According to PET-OMat-S (machine-learned potential), TiTa2Ru6Al3 (P-3m1) has a formation energy of -0.74 eV atom⁻¹.

At the GAM level, an Al2Sc2La(100) slab (P4/mbm) (4.3-Å-thick slab) shows a WF of 3.64 eV.

According to PET-OMat-S (machine-learned potential), zinc at the bismuth position (Zn(Bi)) (site 2 of 2) in Ge2Bi2Te5 (R3m) (substitution level 1/8) (remark: doubtful: it includes the strain energy of another functional's geometry) has a substitutional energy of -0.35 eV.

At the LDA level, a Ni3Ge(100) slab (I4/mmm) (7.2-Å-thick slab) (remark: doubtful: it includes the strain energy of another functional's geometry) shows a surface formation energy of 2.37 J m-2.